Calculated properties

r²SCAN run on orthorhombic Ba3Pt2In3 intermetallic (Cmcm, orthorhombic) finished: reflectance (λ = 450 nm) = 42 %, reflectance (λ = 550 nm) = 42 %, reflectance (λ = 633 nm) = 52 %, reflectance (λ = 650 nm) = 54 %
r²SCAN run on orthorhombic Sc5WRu6 intermetallic (Cmmm, orthorhombic) finished: reflectance (λ = 450 nm) = 51 %, reflectance (λ = 550 nm) = 52 %, reflectance (λ = 633 nm) = 52 %, reflectance (λ = 650 nm) = 52 %
r²SCAN run on tetragonal Ca2Cu7Ga intermetallic (P-4m2, tetragonal) finished: reflectance (λ = 450 nm) = 61 %, reflectance (λ = 550 nm) = 70 %, reflectance (λ = 633 nm) = 78 %, reflectance (λ = 650 nm) = 79 %
r²SCAN run on hexagonal TiWRh6 intermetallic (P-6m2, hexagonal) finished: reflectance (λ = 450 nm) = 69 %, reflectance (λ = 550 nm) = 66 %, reflectance (λ = 633 nm) = 62 %, reflectance (λ = 650 nm) = 61 %
r²SCAN run on tetragonal Ta2NbW5 intermetallic (I4/mmm, tetragonal) finished: reflectance (λ = 450 nm) = 52 %, reflectance (λ = 550 nm) = 51 %, reflectance (λ = 633 nm) = 59 %, reflectance (λ = 650 nm) = 61 %
r²SCAN+rVV10 run on CaSn2Bi2 (R-3m) finished: reflectance (λ = 450 nm) = 67 %, reflectance (λ = 550 nm) = 62 %, reflectance (λ = 633 nm) = 58 %, reflectance (λ = 650 nm) = 58 %
r²SCAN run on hexagonal lanthanum rhodium antimonide LaRh6Sb4 (P-6m2, hexagonal) finished: reflectance (λ = 450 nm) = 43 %, reflectance (λ = 550 nm) = 55 %, reflectance (λ = 633 nm) = 51 %, reflectance (λ = 650 nm) = 51 %
r²SCAN run on rhombohedral Ca5Al2 intermetallic (R-3m, rhombohedral) finished: reflectance (λ = 450 nm) = 45 %, reflectance (λ = 550 nm) = 55 %, reflectance (λ = 633 nm) = 56 %, reflectance (λ = 650 nm) = 58 %
r²SCAN run on tetragonal YNb2Ga4 intermetallic (I4/mmm, tetragonal) finished: reflectance (λ = 450 nm) = 47 %, reflectance (λ = 550 nm) = 48 %, reflectance (λ = 633 nm) = 46 %, reflectance (λ = 650 nm) = 46 %
r²SCAN run on tetragonal Sc5MgZn4 intermetallic (P4/mmm, tetragonal) finished: reflectance (λ = 450 nm) = 47 %, reflectance (λ = 550 nm) = 52 %, reflectance (λ = 633 nm) = 54 %, reflectance (λ = 650 nm) = 54 %
r²SCAN run on hexagonal YAu2Zn3 intermetallic (P6/mmm, hexagonal) finished: reflectance (λ = 450 nm) = 45 %, reflectance (λ = 550 nm) = 48 %, reflectance (λ = 633 nm) = 58 %, reflectance (λ = 650 nm) = 64 %
r²SCAN run on orthorhombic Y2Co3Al9 intermetallic (Cmcm, orthorhombic) finished: reflectance (λ = 450 nm) = 53 %, reflectance (λ = 550 nm) = 52 %, reflectance (λ = 633 nm) = 52 %, reflectance (λ = 650 nm) = 52 %
r²SCAN run on rhombohedral tantalum niobium gold carbide TaNbAuC (R3m, rhombohedral) finished: reflectance (λ = 450 nm) = 47 %, reflectance (λ = 550 nm) = 50 %, reflectance (λ = 633 nm) = 51 %, reflectance (λ = 650 nm) = 52 %
r²SCAN run on hexagonal LiMgGa4 intermetallic (P-6m2, hexagonal) finished: reflectance (λ = 450 nm) = 65 %, reflectance (λ = 550 nm) = 66 %, reflectance (λ = 633 nm) = 51 %, reflectance (λ = 650 nm) = 50 %
r²SCAN run on Ta2PtC (R-3m) finished: reflectance (λ = 450 nm) = 47 %, reflectance (λ = 550 nm) = 51 %, reflectance (λ = 633 nm) = 55 %, reflectance (λ = 650 nm) = 55 %
r²SCAN run on monoclinic CaMg9Ni3 intermetallic (C2/m, monoclinic) finished: reflectance (λ = 450 nm) = 71 %, reflectance (λ = 550 nm) = 70 %, reflectance (λ = 633 nm) = 66 %, reflectance (λ = 650 nm) = 65 %